DFT results

compound	space group	system	theory	remark	top zone-centre optical mode [cm-1]
rhombohedral CoNi3	#166	+2.4% isotropic strain within the (0001) plane	MACE-MPA-0 (machine-learned potential)	without LO-TO splitting	266
Cs3RbTe2	P-4m2	+0.75% biaxial strain in the (001) plane	DFT-r2SCAN	without LO-TO splitting	78
orthorhombic SnGe4Si	#44	pressurized to 1.5 GPa	DFT-PBEsol	without LO-TO splitting	369
rhombohedral Na2ScO6I	#148	-	DFT-PBEsol	without LO-TO splitting	795
hexagonal Zr2Se	#194	-	DFT-r2SCAN	without LO-TO splitting	243
GeGaSbSe	P3m1	-	SevenNet-l3i5+D3(BJ) (machine-learned potential)	without LO-TO splitting	270
MgHg4STe4	I-4m2	-0.75% biaxial strain in the (001) plane	MACE-MPA-0 (machine-learned potential)	without LO-TO splitting	243
monoclinic Mg2Bi2S4BrCl	#8	-	B3LYP+SOC	without LO-TO splitting	315
Mg2Zn3Se5	R3m	-	DFT-PBEsol	without LO-TO splitting	325
orthorhombic CaCu	#63	cell parameters taken from SrCu	DFT-r2SCAN	without LO-TO splitting	179
trigonal NbMo2Se2Te4	#156	pressurized to 4.5 GPa	rVV10	without LO-TO splitting	290
rhombohedral In2Al5Sb4As3	#160	pressurized to 1 GPa	DFT-HSE06	without LO-TO splitting	379
tetragonal CuIn2AsSe2	#119	-	SOGGA	without LO-TO splitting	221
Mg2AsH	R-3m	-	DFT (LDA)	without LO-TO splitting	672
rhombohedral In2Ga3As3Bi2	#160	-	DFT-r2SCAN	without LO-TO splitting	241
orthorhombic Sc3SeTe2	#71	-	MACE-MPA-0 (machine-learned potential)	without LO-TO splitting	244
3R delafossite YCuO2	-	+1.6% isotropic strain within the (0001) plane	DFT-PBEsol	without LO-TO splitting	669
tetragonal Cs2SnCl2I2	#139	+0.8% isotropic strain within the (100) plane	DFT-HSE06	without LO-TO splitting	112
tetragonal LuCuOS	#129	pressurized to 5 GPa	DFT-r2SCAN	without LO-TO splitting	602
orthorhombic Sc3InN4	#47	-	DFT-PBEsol	without LO-TO splitting	597
spinel cadmium indate	-	+1.2% isotropic strain within the (111) plane	DFT-PBEsol	without LO-TO splitting	570
cubic Rb2HgSe	#225	-	vdW-DF	without LO-TO splitting	88
orthorhombic ZrIrCu	#63	pressurized to 5 GPa	DFT-HSE06	without LO-TO splitting	245
tetragonal ZnBeSe2	#122	sheared by +4.5% between the [110] and [001] axes	DFT-PBEsol	without LO-TO splitting	528
orthorhombic Ge4Se3Te	#65	-	SevenNet-l3i5 (machine-learned potential)	without LO-TO splitting	170
monoclinic SrGa4O7	#15	+1.5% axial strain in the [010] direction	DFT-r2SCAN	without LO-TO splitting	820
orthorhombic Au3Ag	#25	pressurized to 4.5 GPa	DFT-HSE06	without LO-TO splitting	164
CdSiN2	I-42d	+2.4% biaxial strain in the (001) plane	SOGGA	without LO-TO splitting	889
Sc6Sn2O	Fm-3m	-	PET-OMAD-S (machine-learned potential)	without LO-TO splitting	416
orthorhombic Mg4NiRh	#65	-	DFT (LDA)	without LO-TO splitting	323
tetragonal In2SnS	#122	+1.5% axial strain in the [110] direction	PET-OMat-S (machine-learned potential)	without LO-TO splitting	206
trigonal NaLiPdF6	#149	-	DFT-r2SCAN	without LO-TO splitting	601